tetragonal ordered FeS0.25Te0.75 (P4mm)
functional: TPSS
density of electronic states g(E) within roughly 0.2 eV on either side of the Fermi level: 0.735 states/eV per atom
spin polarisation near the Fermi level: 35.74 %
largest on-site spin moment: 2.173 Bohr magnetons